First-principles data

Si(111) capped by a monolayer of H, one on each topmost Si, etch step (*Si)GeH2Cl + HF(g) + H2O(g) → *SiH + GeH2ClF(g) + H2O(g) (HF breaking the last Ge-Si back bond, with H2O as the proton's relay), 1.15 nm² cell by transition-state theory on r2SCAN+rVV10 (remark: this method missed its lab check on barriers) -> log10 of the kinetic constant in s⁻¹ for the adsorbed molecule passing over the barrier at 25 °C -19.9, log10 of the kinetic constant in s⁻¹ for the adsorbed molecule passing over the barrier at 250 °C -6.7, log10 of the kinetic constant in s⁻¹ for the adsorbed molecule passing over the barrier at 600 °C 0.2
an N vacancy near the interface of Si3N4 on the polar faces of Al0.25Ga0.75N, 3.7 Å into the amorphous Si3N4 from interface 2, the N face, (000-1), of Al0.25Ga0.75N against Si3N4, at a site bonded to 3 Si by TASK (remark: one site in one model; one charge is only metastable; the glass itself may hold the carrier; the same calculation in HSE06 missed its lab check) -> ε(+2/+1) − E_VBM, Al₀.₂₅Ga₀.₇₅N -0.01 eV